tetragonal K5MnZrNbO5F6 (P-421m), (001) surface, alternative slab cut; r²SCAN+U+rVV10; surface energy γ: 0.73 J m-2
rhombohedral InGa3BiSb3 (R3m); r2SCAN; net magnetic moment μ: 0.00 Bohr magnetons per atom
orthorhombic Rb2WO3(SeO3) (Pnma); HSE06; theoretical Eg^dir: 4.70 eV; theoretical Eg (with SOC): 4.58 eV; mass density: 4.89 g/cm³; energy above the convex hull of competing phases: -4 meV per atom
cubic LiLuFeH6 (F-43m), temperature: 300; Boltzmann equation in PET-MAD, on a structure that the potential relaxed and DFT didn't; coherence (tunnelling) conductivity normalised to total κL at 300 K (BTE, MLIP force constants): 5.00 %; fraction of the scattering of heat-carrying phonons arising from four-phonon (4ph) processes at 300 K in a Boltzmann transport calculation with a machine learning interatomic potential (MLIP): 17.0 %; phonon mean free path at 50% cumulative lattice thermal conductivity at 300 K (BTE, machine-learning potential): 23.8 nm; κph(300 K) along a from Boltzmann transport with a machine-learned force field: 4.17 W m-1 K-1; lattice contribution to the thermal conductivity along b at 300 K (Boltzmann transport, ML interatomic potential): 4.17 W m-1 K-1; κL,c(300 K) from MLIP + phonon BTE: 4.17 W m-1 K-1
rhombohedral MgNbO3 (R3c); HSE06; average volume per atom: 11.1 Å³/atom
monoclinic Hf2TeO6 (P21/c); r²SCAN+D4; static εr: 22.8
orthorhombic Cu2MgSiSe4 (Pmn21); a fit to the RPA's screening (on r²SCAN's bands); inverse screening length: 1.22 Å⁻¹
Tl2Pb2O3 (I213); HSE06; theoretical E_gap: 2.67 eV